DFT results

Formula, Method, Remark, hop frequency per pathway in the second easiest direction at 25 °C [s⁻¹], hop frequency per pathway in the second easiest direction at 100 °C [s⁻¹], hop frequency per pathway in the second easiest direction at 250 °C [s⁻¹], hop frequency per pathway in the second easiest direction at 400 °C [s⁻¹]
single zirconium adatom on a bare GaN(10-10) surface, transition-state theory on rev-vdW-DF2 with r2SCAN+rVV10's prefactor, "the same calculation in r2SCAN+rVV10 missed its lab check on barriers; the adatom is metastable, as it's lower once it enters or rearranges the surface; assumes that the spin changes freely along the path", 1.7e-54, 4.7e-41, 9.8e-26, 3.1e-17